When orthorhombic BaPdZn2 [Cmcm, orthorhombic] is calculated with DFT (r2SCAN), the elastic constant (C11) is 88.5 GPa, the elastic constant (C12) is 25.2 GPa, the elastic constant (C13) is 54.8 GPa, the elastic constant (C22) is 69.1 GPa, the elastic constant (C23) is 27.1 GPa and the elastic constant (C33) is 72.2 GPa.

We ran r²SCAN+U on monoclinic Ca3Mn3(AsO4)4 [P2_1/c, monoclinic] and found that its nearest neighbours (As–O) is 1.66 Å, its nearest neighbours (Mn–O) is 2.06 Å and its nearest neighbours (Ca–O) is 2.28 Å.

When Gd3Ir [Pnma] is calculated with DFT (r2SCAN), the mean Bader basin volume (Gd) is 25.6 Å³ and the mean Bader basin volume (Ir) is 35.3 Å³.

When TlMgAlCl6 [P312] is calculated with r²SCAN+rVV10, the mean Bader basin volume (Tl) is 33.2 Å³, the mean Bader basin volume (Mg) is 5.4 Å³, the mean Bader basin volume (Al) is 4.2 Å³ and the mean Bader basin volume (Cl) is 31.0 Å³.

We ran DFT (r2SCAN) on tetragonal La3Mo2N6 [I4/mmm, tetragonal] and found that its plasma frequency is 3.55 eV, its rms Fermi velocity is 4.25 ×10⁵ m/s, its resistivity times mean free path is 18.2 ×10⁻¹⁶ Ω m², its lowest plasma frequency is 1.20 eV, its highest plasma frequency is 4.26 eV and its resistivity times mean free path along best axis is 12.7 ×10⁻¹⁶ Ω m².

When monoclinic RbCuFe2Cl8 [C2/m, monoclinic] is calculated with hybrid DFT (HSE06), the theoretical least direct gap is 1.82 eV.

We ran r²SCAN + SOC on cubic Fr2RbInI6 [Fm-3m, cubic] and found that its valence spin splitting is 0.00 meV, its valence spin splitting coefficient α is 0.00 eV Å, its conduction spin splitting is 0.00 meV and its conduction spin splitting coefficient α is 0.00 eV Å.

When tetragonal Zr12Zn3In [P4/mmm, tetragonal] is calculated with DFT (r2SCAN), the permittivity at 633 nm (ε1) is -5.6 and the permittivity at 633 nm (ε2) is 23.